Simulation summary

r2SCAN meta-GGA gives anatase hafnium(IV) oxide (remark: doubtful: it includes the strain energy of another functional's geometry) an energy relative to the fluorite phase of -37.42 meV/atom.
DFT-LDA gives anatase-type ZrO2 [I41/amd] (remark: doubtful: it includes the strain energy of another functional's geometry) an energy relative to the fluorite phase of 56.27 meV/atom.